Calculated properties

formula  space group  system  functional  remark  result
non-crystalline In-Ga oxide of metal composition In:Ga = 1:5  -  O atom (bonded to 3 Ga; 2.34 Å from the defect) at interstitial H (charge -1; as H on metal; nearest metals Ga at 1.6 Å, Ga at 2.1 Å, In at 2.9 Å, Ga at 3.0 Å and Ga at 3.0 Å)  LAK on r2SCAN geometries  such values missed their lab check; a learned potential made the glass; usually not the lowest form at this charge  ¹⁷O QCC (C_Q) 5.11 MHz
hydroxylated monoclinic HfO2(-111), with 2.3 terminal OH and 2.3 bridging OH per nm²  -  V atom (in C6H14O3V; bonded to 3 O, and to 2 O of the surface) of the adsorbed product of the step O-H* + VO(OiPr)3 → O-VO(OiPr)2* + iPrOH, coverage 0.76 per nm²  r2SCAN ΔSCF on r2SCAN+rVV10 geometries  its lab check passed, but had no case like this; its calibration, in a metal, may not carry over; the product may have lower forms; less sure, as electrons probably drifted into a level that the hole pulls down; less sure for a transition metal in a compound  V 2p3/2 binding energy (referenced to the vacuum level of the adsorbate-free surface, calibrated to one measured line) 522.01 eV
normal spinel magnesium aluminium oxide  -  Ti_i  HSE06  a lower state may be missing; a further charge may be stable; this method missed its lab check  highest thermodynamically stable charge state 4 e; minimum stable charge q_min 0.00 e
I adsorbed on clean Al(100), coverage 12.6 nm⁻²  -  removal of one surface atom as AlI3(g), 1.27 nm² supercell  RPBE//r2SCAN+rVV10  not checked against measurements; a lower structure may exist; a rebuilt layer, which a real surface needn't reach; an upper bound  lowest-energy removal cost among the sites examined, any ligands taken off the surface -1.35 eV
wurtzite gallium mononitride  P6_3mc, no. 186  Ge_Ga–F_N pair, total spin moment of 0 μB in the +3 charge state and 1 μB in the +2 charge state  HSE06  one charge is never the lowest (negative U); the pair isn't bound at some charges; such values missed their lab check  reorganisation energy λ for q = +3, starting at the q = +2 equilibrium geometry 1.43 eV
monoclinic gallium sesquioxide  -  V_Ga–F_O pair, CN(Ga site) = 4 O at 1.84 Å on average, CN(O site) = 3 Ga at 1.91 Å on average, total moment 1 μ_B in the -1 charge state and 0 μ_B in the -2 charge state, using the metastable structure of the -1 charge state  DD-r2SCAN + one-dimensional multiphonon theory with HSE06 coupling  such values missed their lab check badly, and real capture can be far faster  direct multiphonon electron capture cross-section at 300 K, charge state -1 2e-22 cm²
slab of AlN(0001) passivated with NH2 on ¾ of its uppermost Al atoms and NH3 on the remaining ¼, at an added HCl coverage of 4.0 per nm²  -  removal of one surface atom as AlCl3(g), 1.00 nm² supercell  RPBE//r2SCAN+rVV10  not checked against measurements; an upper bound; the polar slab has an unscreened field  lowest-energy removal cost among the sites examined, any ligands taken off the surface 4.84 eV
zirconium(IV) carbide (ZrC)  Fm-3m, no. 225  vacancy-assisted Bi migration, substitutional on the Zr site, paired with a Zr vacancy, chemical potentials limited by the elemental phases or spontaneous vacancy formation, competing compounds neglected  RPBE on r2SCAN geometries  the same calculation in r2SCAN missed its lab check; an upper bound; a lower path may be missing; diffusion in real samples may be far faster  Zr-rich activation energy for diffusion via equilibrium vacancies 8.97 eV; C-rich activation energy for diffusion via equilibrium vacancies 8.09 eV
elemental ruthenium (Ru)  P6_3/mmc, no. 194  Re randomly substituted for Ru, 6.2 defects per 100 lattice sites  PBEsol  -  r.m.s. atomic displacement √⟨u²⟩ relative to the lattice sites 0.01 Å; ε₁,max over all cells, relative to the perfect crystal at equal volume, ±2 points 0.1 %
amorphous phase of In-Ga-Zn-O with 1:4:1 cation stoichiometry  -  In atom (neighbours O at 2.14, 2.14, 2.20, 2.22 and 2.31 Å; nearest metal Zn at 3.06 Å; 2.12 Å from the defect) at an O vacancy with one H 4.3 Å away (charge 0; as H on metal; the missing O was bonded to 3 Ga; the metals nearest to the vacant site are Ga at 1.7 Å, Zn at 2.0 Å, In at 2.1 Å, Ga at 3.1 Å and Zn at 3.4 Å)  HSE06 on r2SCAN geometries  not checked against measurements; a learned potential made the glass; this method's Ga and In couplings were 30 to 70% too small in two measured radicals; the isotropic part lacks core polarization; this form is never the stable one in HSE06  ¹¹⁵In isotropic hyperfine coupling constant 960 MHz; smallest-magnitude principal value of the ¹¹⁵In hyperfine tensor 918 MHz; A_mid(¹¹⁵In) (hyperfine principal value of intermediate magnitude) 919 MHz; ¹¹⁵In A-tensor principal value (largest by absolute value) 1044 MHz
(101)-oriented α-cristobalite SiO2 with 4.9 single surface silanol groups per square nanometer  -  etch step (*O)SiF3 + HF(g) + NH3(g) → *OH + NH3(g) + SiF4(g) (HF breaking the last Si-O back bond, with NH3 as the proton's relay), cell area 1.63 nm²  HSE06-D3(BJ)//r2SCAN+rVV10 with a CCSD(T) cluster correction  r2SCAN+rVV10 missed its lab check on barriers; a barrierless path may exist; a higher saddle may lie on the way; a lower path may exist; the saddle covers only a later part of the step  TS energy relative to isolated reactants -0.91 eV
gaseous PdCl2(cod)  -  name: dichloro(1,5-cyclooctadiene)palladium  ωB97M-V without VV10//ωB97X-D3(BJ)  -  permanent dipole moment (PDM) 9.41 D
gaseous GeMe3(OCH2CF3)  -  name: trimethyl(2,2,2-trifluoroethoxy)germane  binary-encounter-Bethe (BEB) theory on G0W0 levels//ωB97X-D3(BJ)  not checked against measurements  total ionization cross section at an incident electron energy of 100 eV 21.3 Å²; total ionization cross section at an incident electron energy of 200 eV 17.7 Å²; total ionization cross section at an incident electron energy of 500 eV 10.8 Å²; total ionization cross section at an incident electron energy of 1000 eV 6.68 Å²
underdense amorphous InGaZnO4 of density 4.75 g/cm³  -  Zn atom (bonded to 3 O; 3.61 Å from the defect) at an O vacancy with one H 4.3 Å away (charge +1; as H on metal; the missing O was bonded to 2 In and 1 Ga; the metals nearest to the vacant site are Ga at 1.9 Å, In at 2.4 Å, In at 2.9 Å, Zn at 3.3 Å and Zn at 4.0 Å)  r2SCAN  not checked against measurements; a learned potential made the glass; without the cell's charged background, about 0.2 eV higher per unit of positive charge; with the core hole its sign may differ  Zn 1s binding energy shift without final-state effects, relative to the Zn average in the defect-free film 0.56 eV; Zn 1s binding energy shift without final-state effects, relative to the same atom in the absence of the defect -0.01 eV
bare Co(0001)  -  surface Co atom (bonded to 9 Co, and to F of the adsorbate; 0.1 Å above the adsorbate-free surface's top heavy atom; one of 3 alike) beside adsorbed atomic F, coverage 1.19 per nm²  PBEsol ΔSCF on r2SCAN+rVV10 geometries  its lab check passed, but had no case like this; about the mean of a spin-split line  Co 2p3/2 binding energy shift relative to the substrate peak -0.20 eV
unpassivated clean GaSb(110) surface  -  reaction Si (adatom) + Ga (top layer) → Si (top layer) + Ga (adatom) (incorporation of an adatom), 1.58 nm² supercell  r2SCAN+rVV10  -  Bader charge on the Si atom in the adatom position 0.01 e; top-layer Si Bader charge -0.03 e
SiC  P63mc  Ni on Si's site at the Si core of the basal 90° Shockley partial, 4H polytype, Burgers vector 1/3⟨1-100⟩, line along ⟨11-20⟩, glide plane (0001), core structure: glide set, with the single-period reconstruction, one defect per 12.3 Å of line  HSE06 on r2SCAN geometries  the same calculation in r2SCAN missed its lab check in Si  defect–dislocation binding energy for q = -1, positive for attraction 2.17 eV; defect–dislocation binding energy for q = +1, positive for attraction 3.42 eV; defect–dislocation binding energy for q = 0, positive for attraction 2.80 eV
2H-MoS2  P63/mmc  Ti on Mo's site next to interstitial H, 2H polytype, at the measured lattice, charge -1, Cs symmetry, local vibrational mode: the 3rd highest of 3, a bend or wag of H across its bond to S  r2SCAN  the structure may be metastable in r2SCAN  vibrational frequency in the harmonic approximation 525 cm⁻¹; ω_harm (³²S → ³⁴S, one atom 1.35 Å from the defect H) 524 cm⁻¹
unsupported 6-cation-layer Hf0.5Zr0.5O2 (001) slab cleaved from the monoclinic P21/c phase  -  Hf and Zr in alternate planes, 2×1 cell, bare, doped with 1 La for Hf and 1 F for O per 53 Å² cell, dopants in the second cation layer at the face with the lower vacuum level before doping  PBEsol on r2SCAN+rVV10 geometries  the same calculation in r2SCAN+rVV10 missed its lab check  segregation energy E_seg relative to the centre of the film (negative if favourable) -0.418 eV per La
the reaction Ir(cod)(Cp)* → Ir(cyclo[CCHCHCHCH])(cod)* + H* on Ir(111) precovered with 7.4 O per nm²  -  1.61 nm² cell, cod: 1,5-cyclooctadiene  r2SCAN+rVV10//rev-vdW-DF2  the same calculation in rev-vdW-DF2 missed its lab check on clean surfaces' barriers; the barrier may be too high, as the path starts above the reactants' lowest state; any barrier to entering the layer is left out  ETS − E(gas-phase reactant) -1.04 eV
monoclinic zirconium(IV) oxide  P2_1/c, no. 14  Ir_Zr, total spin moment of 1 μB in the -2 charge state and 0 μB in the -3 charge state  HISS  one charge is never the lowest (negative U)  total mass-weighted distortion ΔQ (-2/-3) 3.04 amu^½ Å; largest atomic displacement between the -2 and -3 charge states 0.17 Å
atomic Br adsorbed on Al-terminated Al3Ti(110) precovered with 8.6 Br per nm²  -  1.4 nm² cell  rev-vdW-DF2  the surface itself rearranges; the layer rearranges into a lower form than its reference; an adsorbed state may be short-lived; the layer has a lower arrangement that the search missed; may include a further rebuilding of the surface  q_Bader(ads) -0.76 e; work-function difference between the surface with and without the adsorbate 0.26 eV; wavenumber of the stiffest harmonic adsorbate mode 161 cm⁻¹
Ge  Fd-3m  interstitial Ti at the 90° Shockley partial, Burgers vector 1/6⟨112⟩, line along ⟨110⟩, glide plane (111), core structure: glide set, with the double-period reconstruction, one defect per 16.1 Å of line  HSE06 on r2SCAN geometries  not checked against measurements; an electronic state is unsure  equilibrium charge state q at the dislocation core for EF = E_VBM + Eg/2 0.00 e; lowest-formation-energy charge state in the bulk crystal, EF at midgap 1 e; +1/0 charge-state transition energy at the dislocation core, referenced to the bulk valence band edge 0.10 eV; Fermi level above the bulk VBM at which the defect in the bulk changes between charge states +2 and +1 0.18 eV
O vacancy decorated with 2 F atoms in the interfacial region of amorphous Al2O3 on monolayer MoS2  -  1.5 Å from interface 1 on the amorphous Al2O3 side  r2SCAN+rVV10  one site in one model; includes a wider rearrangement of the stack; a lower structure may be missing; not checked against measurements  binding energy (positive if bound) relative to 2 free F atoms (Fermi level at the VBM of monolayer MoS2) 7.82 eV; binding energy (positive if bound) relative to 2 free F atoms (Fermi level at mid-gap of monolayer MoS2) 9.55 eV; binding energy (positive if bound) relative to 2 free F atoms (Fermi level at the CBM of monolayer MoS2) 11.28 eV